Q: What does r2SCAN+D3(BJ)-ATM give for YZrIn2 (Fm-3m, no. 225)?
A: The ΔHf is -0.40 eV/atom.

Q: What does r2SCAN meta-GGA give for NiCo2Pd (P4mm, no. 99)?
A: The C12 is 103.0 GPa, the C13 is 170.1 GPa, the C33 is 267.6 GPa, the C44 is 126.7 GPa, the largest on-site spin moment is 2.042 Bohr magnetons and the Poisson's ratio from the Hill-averaged bulk and shear moduli is 0.308.

Q: What does r2SCAN meta-GGA give for CsBeBr3 (C2/m, no. 12)?
A: The static dielectric constant is 5.4.

Q: What does optB88-vdW give for BaMn2Bi2 (I4/mmm) (at 2 GPa)?
A: The atomic volume is 27.3 Å³/atom.

Q: What does PBEsol0 give for rhombohedral tetraaluminium tricarbide ([0001], [11-20] shear strain component = +5.4%)?
A: The lowest optical phonon frequency at Γ (imaginary shown as negative) is 168.9 cm-1.

Task: estimate the mBJ result for CaPb2I6 (C2/m, no. 12).
Answer: direction-averaged hole mass mh (harmonic mean) 0.911 mₑ

Task: estimate the HSE06 hybrid DFT result for Ca3Cu2Zn2P4 (P-3m1, no. 164) (-4.5% [0001] uniaxial strain).
Answer: computed minimum direct energy gap 0.960 eV

Task: estimate the MACE-MPA-0+D3(BJ) (machine-learned potential) result for ordered AlP0.5Sb0.5 (R3m, no. 160) (lattice parameters set to Ga2PSb values).
Answer: lowest optical phonon frequency at Γ (imaginary shown as negative) 48.00 cm-1